DFT results

Hf2GeSiO8 [I-4, no. 82], point defect V_{O} (q = 0) (next to 1 Ge), 24-atom cell, from the pure elements by MACE-MPA-0 (machine-learned potential) → formation energy 4.18 eV
trigonal Te [P3121], neutral F interstitial, 27-atom cell, from the pure elements by PBE+D4 (remark: doubtful: it includes the strain energy of another functional's geometry) → formation energy -1.62 eV
SnSiO4 [I41/amd], neutral O vacancy, 36-atom cell, from the pure elements by DFT-PBE → formation energy 4.45 eV
FeScO3 [R32, no. 155], point defect V_{O} (q = 0) (next to 2 Fe and 2 Sc), 40-atom cell, from the pure elements by DFT-r2SCAN (remark: doubtful: it includes the strain energy of another functional's geometry) → formation energy 5.08 eV
In2GaAlN4 [P21, no. 4], point defect V_{N} (q = 0) (next to 1 Ga and 3 In), 32-atom cell, from the pure elements by DFT-PBEsol → formation energy 1.71 eV
SnGe2SiO8 [C2/m, no. 12], point defect V_{O} (q = 0) (next to 2 Ge and 1 Sn), 36-atom cell, from the pure elements by DFT-PBE (remark: doubtful: it includes the strain energy of another functional's geometry) → formation energy 2.96 eV
ordered PbS0.5Se0.5 [P3m1, no. 156], point defect S_{Se} (q = 0), 36-atom cell, from the pure elements by DFT-PBEsol → formation energy -0.12 eV
antifluorite potassium telluride, point defect V_{K} (q = 0), 24-atom cell, K-rich by DFT-PBE → formation energy 2.61 eV
SnGe3 [P-4m2], neutral Ge interstitial, 32-atom cell, Ge-rich by DFT (LDA) → formation energy 3.07 eV
La2Si3O9 [P63/m, no. 176], point defect V_{La} (q = 0), 28-atom cell, from the pure elements by DFT-PBE (remark: doubtful: it includes the strain energy of another functional's geometry) → formation energy 14.76 eV
TaPtSe4 [P-3m1], neutral Ta interstitial, 24-atom cell, from the pure elements by PET-MAD-S 1.6 (machine-learned potential) (remark: doubtful: it includes the strain energy of another functional's geometry) → formation energy 0.19 eV
PdTeSe [P3m1, no. 156], point defect V_{Te} (q = 0), 27-atom cell, from the pure elements by DFT-PBEsol → formation energy 1.86 eV
Ga2AlAs3 [P1, no. 1], point defect Ga_{Al} (q = 0) (site 1 of 2), 24-atom cell, from the pure elements by PET-OMAD-S+D3(BJ) (machine-learned potential) → formation energy 0.18 eV
SrN2 [I4/mmm], neutral Sr vacancy, 24-atom cell, N-rich by DFT-r2SCAN → formation energy 1.02 eV
potassium iron trifluoride (KFeF3) [I4/mcm, no. 140], point defect V_{F} (q = 0) (site 2 of 2), 30-atom cell, from the pure elements by DFT (LDA) (remark: doubtful: it includes the strain energy of another functional's geometry) → formation energy 6.03 eV
chalcopyrite zinc germanium arsenide [I-42d, no. 122], point defect V_{Zn} (q = 0), 32-atom cell, from the pure elements by DFT-r2SCAN (remark: doubtful: it includes the strain energy of another functional's geometry) → formation energy 2.46 eV
low cristobalite (silicon dioxide), point defect V_{Si} (q = 0), 24-atom cell, Si-rich by PET-OMat-S (machine-learned potential) → formation energy 15.89 eV
Ba3HfSn2O9 [P4/mmm], neutral O vacancy (site 4 of 4), 30-atom cell, from the pure elements by DFT-PBEsol → formation energy 4.25 eV
Ga2AlN2P [Cm, no. 8], point defect P_{i} (q = 0), 24-atom cell, from the pure elements by DFT-PBEsol → formation energy 3.29 eV
c-boron phosphide, point defect P_{B} (q = 0), 32-atom cell, B-rich by MACE-MPA-0 (machine-learned potential) → formation energy 2.78 eV
Na6AsPS8 [P-4, no. 81], point defect V_{Na} (q = 0) (site 3 of 4), 32-atom cell, from the pure elements by PET-OMat-S (machine-learned potential) → formation energy 2.60 eV
FeB-type hafnium monosilicide, point defect V_{Si} (q = 0), 32-atom cell, Si-rich by PET-OMAD-S (machine-learned potential) → formation energy 2.25 eV
B1 magnesia, point defect V_{Mg} (q = 0), 54-atom cell, Mg-rich by SevenNet-0 (machine-learned potential) → formation energy 6.99 eV
paratellurite (tellurium dioxide), point defect V_{Te} (q = 0), 24-atom cell, O-rich by DFT-PBE (remark: doubtful: it includes the strain energy of another functional's geometry) → formation energy 1.96 eV